Computed values

At the DFT (LDA) level, MnRuCo2Sn2 (P-3m1) (remark: doubtful: it includes the strain energy of another functional's geometry) shows a ΔE_f of 0.06 eV/atom.